First-principles data

r²SCAN+rVV10 predicts that monoclinic GeSe₃ (space group P2₁/m, #11) (+1.6% biaxial (001) strain at constant perpendicular cell length) has a mean nearest-neighbour distance of 2.395 angstrom, a smallest first-neighbour distance of germanium of 2.591 angstrom and a longest Ge bond length in the first coordination shell of 3.152 angstrom.
HSE06+D3 gives triclinic CH₃F₂NOS (space group P-1, #2) a calculated direct band gap of 7.052 eV.
HSE predicts that a sheet of CoCrS2Br2 has a largest local spin magnetic moment μ_spin of 2.798 μB.
PET-OMat-S (machine-learned potential) predicts that Ni2Al3 (space group P-3m1) (on the lattice of Rh2Al3) has an elastic stiffness coefficient c44 of 65.76 GPa, a Poisson's ratio (Voigt–Reuss–Hill average) of 0.170, a polycrystalline longitudinal elastic wave velocity v_l of 6.061 km/s, a speed of sound (shear waves, polycrystal) of 3.823 km/s and a Debye temperature (elastic) of 501.2 K.